Calculated properties

We ran PBEsol on In_Ag in AgCu6 in I4/mmm, No. 139 (1 of 5 replaced) and found that its density of states within about 0.4 eV of the Fermi level is 0.298 states/eV per atom. We ran PBEsol on neutral H_i in Ta2NbMoB4 in Amm2, No. 38 (calculated in a cell of 24 atoms) and found that its density of states within about 0.4 eV of the Fermi level is 0.322 states/eV per atom. When F_C in cubic titanium monocarbide (1 of 27 replaced) is calculated with r²SCAN+SOC, the density of states within about 0.4 eV of the Fermi level is 0.184 states/eV per atom. When RuPd5GeSi2 in Amm2, No. 38 is calculated with PBEsol, the density of states within about 0.4 eV of the Fermi level is 0.479 states/eV per atom. When neutral Mg_Y in MgYSc2O in P4/mmm, No. 123 (calculated in a cell of 30 atoms) is calculated with HSE06, the density of states within about 0.4 eV of the Fermi level is 0.535 states/eV per atom. We ran HSE06 on Sc4InS2 in Cmcm, No. 63 and found that its density of states within about 0.4 eV of the Fermi level is 0.482 states/eV per atom. When Co6TiSi4 in P-6m2, No. 187 is calculated with r²SCAN+rVV10, the density of states within about 0.4 eV of the Fermi level is 0.687 states/eV per atom. When Mn_Co in Fe9Co2Pt in P4/mmm, No. 123 (1 of 4 replaced) is calculated with HSE03, the density of states within about 0.4 eV of the Fermi level is 0.384 states/eV per atom, the spin polarisation near the Fermi level is -48.02 %, the net spin moment of the cell is 61.75 μB and the largest spin moment on one atom is 3.527 μB. When neutral V_Cu (site 2 of 2) in LaPd6Cu6 in C2/m, No. 12 (calculated in a cell of 26 atoms) is calculated with HSE12s, the density of states within about 0.4 eV of the Fermi level is 0.219 states/eV per atom. We ran HISS on neutral B_i in Co7Al in Fm-3m, No. 225 (calculated in a cell of 32 atoms) (remark: doubtful: the cells may be in different spin or electronic states, so their differences needn't come from the stated change) and found that its density of states within about 0.4 eV of the Fermi level is 0.163 states/eV per atom, its spin polarisation near the Fermi level is 36.35 %, its net spin moment of the cell is 48.16 μB and its largest spin moment on one atom is 2.200 μB. When Ga_Ge in Mn2Ni3Ge in R-3m, No. 166 (1 of 4 replaced) is calculated with LDA, the density of states within about 0.4 eV of the Fermi level is 0.655 states/eV per atom, the spin polarisation near the Fermi level is -24.71 %, the net spin moment of the cell is 34.79 μB and the largest spin moment on one atom is 3.909 μB. When Ni_Au (4-fold site) in BaAu2GaSi in Cmme, No. 67 (1 of 12 replaced) is calculated with PBEsol, the density of states within about 0.4 eV of the Fermi level is 0.516 states/eV per atom.